Task: estimate the r²SCAN result for the Ni-Au-Al compound NiAuAl2 (space group P3m1, No. 156).
Answer: E_f -0.13 eV per atom

Task: estimate the GGA-PBEsol result for LiCa2AsO (space group P4/mmm, No. 123).
Answer: C13 30.63 GPa, C33 119.1 GPa, C44 53.86 GPa, Poisson's ratio (Voigt–Reuss–Hill average) 0.183, longitudinal acoustic velocity (polycrystalline average) 6.445 km s⁻¹ and shear sound speed (polycrystalline) 4.013 km s⁻¹

Task: estimate the LDA result for Th3P4-type Ti3N4 (space group I-43d, No. 220).
Answer: E_f -1.70 eV per atom

Q: What does M06-SX give for ordered HgS0.5Se0.25Te0.25 (space group I-42m, No. 121) (using the Cd4S2SeTe cell parameters)?
A: The calculated band-gap energy is 0.15 eV.

Task: estimate the r²SCAN result for the La-Rh-Au compound La2Rh2Au (space group P2/m, No. 10).
Answer: volume 23.0 Å^3/atom

Task: estimate the GGA-PBEsol result for ScBi2SbS6 (space group P1).
Answer: static dielectric constant 34.7

Task: estimate the SevenNet-0+D3(BJ) (machine-learned potential) result for HfZrGe2O8 (space group Cm) (remark: without LO-TO splitting).
Answer: highest Γ-point phonon frequency 764 cm^-1

Task: estimate the GGA-PBEsol result for the strontium lead sulfide SrPb3S4 (space group Cmmm, No. 65).
Answer: elastic Debye temperature θ_D 242.3 K